Computed values

compound  system  theory  remark  result
Mg and Si co-doped wurtzite Al₀.₇₅Sc₀.₂₅N (8.33% and 8.33% of cation sites, respectively)  zero stress, single Al₂₈Sc₁₂Si₄Mg₄N₄₈ SQS, homogeneous polarization switching via the nonpolar h-BN-like phase  r2SCAN meta-GGA  the same calculation in r2SCAN+rVV10 missed its lab check; real films switch at far lower fields  intrinsic coercive field from max. dE/dP along the path, forward switching 18.1 MV/cm; intrinsic switching field from the maximum slope of the energy path, backward 18.0 MV/cm
monoclinic zirconium dioxide  La substitutional on Zr complexed with a Ta substitutional on Zr (La_Zr–Ta_Zr), charge 0, atom: O with 1 Ta at 1.96 Å and 2 Zr at 2.16 to 2.21 Å, 2.0 Å from the defect  PBEsol ΔSCF on r2SCAN geometries  such values missed their lab check  ΔE_B(O 1s) relative to the same site in the perfect lattice 0.37 eV; O 1s core-level binding energy shift relative to the average over O sites in the perfect crystal 0.15 eV
excess La atom in non-crystalline ZrSiO₄  E_F = (E_VBM + E_CBM)/2  DD-PBE0 on r2SCAN geometries  not checked against measurements; a learned potential made the glass  energetically favoured charge state 3 e
Ru(0001)-(2×2) with 0.25 ML of O in hcp sites  surface Ru atom (bonded to H and 9 Ru; 1.2 Å below the adsorbate-free surface's top heavy atom; one of 2 alike) beside intact adsorbed Hf(MeCp)2Me(OMe), adsorbed at a surface density of 0.57 × 10¹⁴ per cm²  RPBE ΔSCF on r2SCAN+rVV10 geometries  its lab check passed, but had no case like this; at best metastable, as a reacted form is lower  BE(Ru 3d5/2) relative to the Fermi edge with single-line experimental calibration 279.54 eV; E_B(Ru 3d5/2) − E_B(substrate Ru 3d5/2) -0.45 eV
clean W(110) surface  one impact of a neutral 75 eV Ar atom, normal incidence, impact parameters 0.87 Å to top-layer W and 0.84 Å to W at depth 2.1 Å, slab at 0 K, depth measured from the topmost host atom, positive inward  r2SCAN molecular dynamics  one trajectory, not a mean  kinetic energy of the substrate at t = 19.4 fs 5.54 eV; kinetic energy of the substrate at t = 23.3 fs 16.37 eV; kinetic energy of the substrate at t = 36.4 fs 35.47 eV; kinetic energy of the substrate at t = 49.6 fs 32.92 eV; kinetic energy of the substrate at t = 61.5 fs 26.73 eV; kinetic energy of the substrate at t = 73.3 fs 25.72 eV
gas-phase oxidative addition of GeH₄ to Pt(CH₂CHCH₂)₂ to form PtH(CH₂CHCH₂)₂(GeH₃)  -  PW6B95-D3(BJ)//ωB97X-D3(BJ)  the same calculation in ωB97M-V missed its lab check on activation energies  ΔH‡ (298 K, singlet path, vs. separated reactants) 35.0 kJ/mol
monoclinic hafnia  Lu substitutional on Hf complexed with a Si substitutional on Hf (Lu_Hf–Si_Hf), charge 0, spin 1/2, about C1 symmetry, nucleus: Si with 5 O at 1.67 to 1.84 Å, part of the defect, 2.95 Å from the atom with the most spin  PBEsol on HSE06 geometries  a lower, rearranged state exists  net unpaired spin inside the atomic Voronoi polyhedron -0.002 electrons
amorphous mixed oxide of indium, gallium and zinc in the atomic proportions 4:1:1  O atom (bonded to 3 In; 3.67 Å from the defect) at interstitial H (charge -1; as H on metal; nearest metals Ga at 1.6 Å, In at 2.0 Å, In at 3.1 Å, In at 3.3 Å and In at 3.4 Å)  r2SCAN meta-GGA  not checked against measurements; a learned potential made the glass; usually not the lowest form at this charge; includes a lasting rearrangement of the glass; without the cell's charged background, about 0.2 eV higher per unit of positive charge; with the core hole its sign may differ  ΔE_B(O 1s, initial state) with respect to the pristine-film O average -0.51 eV; initial-state O 1s core-level shift (CLS) from the same atom's binding energy in the pristine structure 0.03 eV
diamond cubic silicon  substitutional Sn complexed with N at an interstitial site (Sn_Si–Nᵢ), total spin moment of 0 μB in the +1 charge state and 1 μB in the 0 charge state  r2SCAN meta-GGA  this method missed its lab check  (1+/0) donor level above the valence band 0.36 eV; (1+/0) donor level below the conduction band 0.41 eV
amorphous Ga-Zn-O with Ga:Zn = 1:5  Ga atom (bonded to 4 O at 1.84 to 1.88 Å), pristine structure from quench run 4  r2SCAN meta-GGA  such values missed their lab check; a learned potential made the glass  gallium-71 quadrupolar coupling C_Q 7.4 MHz; quadrupole asymmetry parameter η 0.54
aqueous-phase HO₂⁻ oxidation of the Si-H bond, with SiH(NH₂)₂-H as a cluster model of hydrogen-rich nitride or polysilazane  alternative path (not the lowest found) via multi-step oxidation, 3 extra explicit waters, 1 M etchant  ωB97M-V/C-PCM//B3LYP-D4  this method missed its lab check; probably too high, as this functional overestimates saddles with a long O-O bond  free energy of activation ΔG_act (25 °C, max. rise from reactants or any prior minimum) 58.3 kJ/mol
the bcc Mo(110) / ThSi2-type LaSi2(100) junction  listed from the bottom up, matched at 26:3 surface cells, strained by up to 1.4%, each crystal's close-packed rows turned from the last one's by 7°  r2SCAN + Landauer transport  this method missed its lab check on sharp joins of pure metals; an idealized interface; a layer is distorted or partly rebuilt; a lower structure may exist  specific resistance (resistance × area) 2.66 fΩ m²; mean electron reflection probability for incidence from the lower Mo 78.7 %; ⟨R⟩ from the top LaSi₂ side 54.9 %; areal Landauer conductance 0.2507 ×10¹⁵ S/m²